DFT results

Compound & Functional & Remark & Result \\
\hline
Nb monomer on Al(100) & transition-state theory on r2SCAN+rVV10 & this method missed its lab check on barriers; the adatom is metastable, as it's lower once it enters or rearranges the surface; functionals disagree on its spin; the prefactor is assumed, and may be tenfold off & rate per path of exchange with a surface atom (25 °C) 2.7e+08 s⁻¹; rate per path of exchange with a surface atom (100 °C) 2.5e+09 s⁻¹; rate per path of exchange with a surface atom (250 °C) 3.6e+10 s⁻¹; rate per path of exchange with a surface atom (400 °C) 1.6e+11 s⁻¹ \\
a single Mn adatom on Fe(100) & transition-state theory on r2SCAN+rVV10 with RPBE's prefactor & this method missed its lab check on barriers; functionals disagree on its spin; the prefactor is assumed, and may be tenfold off & rate per path of exchange with a surface atom (25 °C) 0.012 s⁻¹; rate per path of exchange with a surface atom (100 °C) 8.9 s⁻¹; rate per path of exchange with a surface atom (250 °C) 16000 s⁻¹; rate per path of exchange with a surface atom (400 °C) 1e+06 s⁻¹ \\
W monomer on Ti(0001) & transition-state theory on RPBE with PBEsol's prefactor & the same calculation in r2SCAN+rVV10 missed its lab check on barriers; functionals disagree on its spin; the prefactor is assumed, and may be tenfold off & rate per path of exchange with a surface atom (25 °C) 1.5e-05 s⁻¹; rate per path of exchange with a surface atom (100 °C) 0.039 s⁻¹; rate per path of exchange with a surface atom (250 °C) 310 s⁻¹; rate per path of exchange with a surface atom (400 °C) 45000 s⁻¹ \\
a single Au adatom on Cu(110) under 1.5% of biaxial tension & transition-state theory on r2SCAN+rVV10 & not checked against measurements; the prefactor is assumed, and may be tenfold off & rate per path of exchange with a surface atom (25 °C) 300000 s⁻¹; rate per path of exchange with a surface atom (100 °C) 6.7e+06 s⁻¹; rate per path of exchange with a surface atom (250 °C) 2.3e+08 s⁻¹; rate per path of exchange with a surface atom (400 °C) 1.6e+09 s⁻¹ \\
lone W adatom on a double pseudomorphic Ag layer supported on W(110) & transition-state theory on r2SCAN+rVV10 & not checked against measurements; a lower site may have been missed; the adatom is metastable, as it's lower once it enters or rearranges the surface; a lower route may have been missed; the added element's arrangement is assumed; the prefactor is assumed, and may be tenfold off & rate per path of exchange with a surface atom (25 °C) 0.69 s⁻¹; rate per path of exchange with a surface atom (100 °C) 220 s⁻¹; rate per path of exchange with a surface atom (250 °C) 150000 s⁻¹; rate per path of exchange with a surface atom (400 °C) 5.9e+06 s⁻¹ \\
Nb monomer on Pt(100) & transition-state theory on RPBE with r2SCAN+rVV10's prefactor & the same calculation in r2SCAN+rVV10 missed its lab check on barriers; the adatom is metastable, as it's lower once it enters or rearranges the surface; the prefactor is assumed, and may be tenfold off; only a scale, as the barrier is under 3 kT & rate per path of exchange with a surface atom (400 °C) 2.2e+11 s⁻¹ \\
Ti monomer on Ni(100) & transition-state theory on r2SCAN+rVV10 with RPBE's prefactor & this method missed its lab check on barriers; the prefactor is assumed, and may be tenfold off & rate per path of exchange with a surface atom (25 °C) 4.4e-08 s⁻¹; rate per path of exchange with a surface atom (100 °C) 0.00042 s⁻¹; rate per path of exchange with a surface atom (250 °C) 15 s⁻¹; rate per path of exchange with a surface atom (400 °C) 4900 s⁻¹ \\
Cr monomer on Au(100) & transition-state theory on r2SCAN+rVV10 & this method missed its lab check on barriers; the prefactor is assumed, and may be tenfold off & rate per path of exchange with a surface atom (25 °C) 2e+07 s⁻¹; rate per path of exchange with a surface atom (100 °C) 2.3e+08 s⁻¹; rate per path of exchange with a surface atom (250 °C) 3.8e+09 s⁻¹; rate per path of exchange with a surface atom (400 °C) 1.8e+10 s⁻¹ \\
W monomer on Nb(100) & transition-state theory on PBEsol with r2SCAN+rVV10's prefactor & the same calculation in r2SCAN+rVV10 missed its lab check on barriers; the prefactor is assumed, and may be tenfold off & rate per path of exchange with a surface atom (25 °C) 3.1e-19 s⁻¹; rate per path of exchange with a surface atom (100 °C) 5.4e-13 s⁻¹; rate per path of exchange with a surface atom (250 °C) 6.9e-06 s⁻¹; rate per path of exchange with a surface atom (400 °C) 0.060 s⁻¹ \\
Al/Ag(111) (single adatom, 3% biaxial compression) & transition-state theory on RPBE with r2SCAN+rVV10's prefactor & not checked against measurements; the prefactor is assumed, and may be tenfold off & rate per path of exchange with a surface atom (25 °C) 950000 s⁻¹; rate per path of exchange with a surface atom (100 °C) 1.8e+07 s⁻¹; rate per path of exchange with a surface atom (250 °C) 5.4e+08 s⁻¹; rate per path of exchange with a surface atom (400 °C) 3.5e+09 s⁻¹ \\
a single Y adatom on Rh(110) & transition-state theory on PBEsol & the same calculation in r2SCAN+rVV10 missed its lab check on barriers; the prefactor is assumed, and may be tenfold off & rate per path of exchange with a surface atom (25 °C) 7.2 s⁻¹; rate per path of exchange with a surface atom (100 °C) 1300 s⁻¹; rate per path of exchange with a surface atom (250 °C) 470000 s⁻¹; rate per path of exchange with a surface atom (400 °C) 1.2e+07 s⁻¹ \\
a single Ir adatom on one layer of pseudomorphic Cu on Ir(111) & transition-state theory on PBEsol with r2SCAN+rVV10's prefactor & not checked against measurements; it's partly embedded in the top layer; the added element's arrangement is assumed; the prefactor is assumed, and may be tenfold off & rate per path of exchange with a surface atom (25 °C) 2.8e+09 s⁻¹; rate per path of exchange with a surface atom (100 °C) 1.3e+10 s⁻¹; rate per path of exchange with a surface atom (250 °C) 7.7e+10 s⁻¹; rate per path of exchange with a surface atom (400 °C) 2.1e+11 s⁻¹ \\